Formula  Space group  System  Functional  Result
RbScCuN<sub>2</sub> (rubidium scandium copper nitride)  P-4m2, #115  +1.8% shear strain between [100] and [001]  PW91  DOS within ~0.2 eV of E<sub>F</sub> 0.699 states/eV per atom; max. atomic spin moment m<sub>s</sub> 0.002 Bohr magnetons
Hf<sub>2</sub>Ti<sub>2</sub>CrC<sub>5</sub> (hafnium titanium chromium carbide)  R-3m, #166  -2% biaxial strain in the (0001) plane  PET-OMat-S (machine-learned potential)  mean atomic volume 10.5 Å^3/atom
FePt<sub>2</sub>Ni intermetallic  P4/mmm, #123  +2% uniaxial strain along [001]  MS2  DOS within ~0.2 eV of E<sub>F</sub> 0.630 states/eV per atom; mean Fermi speed 4.330 10⁵ m/s; spin polarisation near the Fermi level -54.23 %; max. atomic spin moment m<sub>s</sub> 3.298 Bohr magnetons
Hf2Zr3O10  R-3m  -3% uniaxial strain along [0001], other dimensions held  PET-MAD-S 1.6 (machine-learned potential)  ΔE vs. the undeformed cell 11.96 meV per atom; applied uniaxial stress (σ > 0 for tension) -12.21 GPa
Ta3ReS8  P-6m2  at 1.5 GPa  DFT (PBE)  DOS within ~0.4 eV of E<sub>F</sub> 0.599 states/eV per atom; max. atomic spin moment m<sub>s</sub> 0.000 Bohr magnetons
NiCu<sub>2</sub> intermetallic  Fm-3m, #225  -  r2SCAN meta-GGA  bulk elastic modulus 135 GPa
InAlO<sub>3</sub> (indium aluminum oxide)  R-3c, #167  on the lattice of YAlO3  DFT (PBEsol)  hole effective mass (harmonic mean over directions) 0.698 m_0
Sn<sub>2</sub>GePb  P-4m2, #115  -  PET-MAD-S 1.6 (machine-learned potential)  elastic stiffness c44 23.97 GPa; Poisson's ratio (Voigt–Reuss–Hill average) 0.314; polycrystalline longitudinal sound velocity 3.254 km/s; transverse elastic wave velocity in the polycrystal 1.694 km/s; θ<sub>D</sub> from the mean sound velocity 174.8 K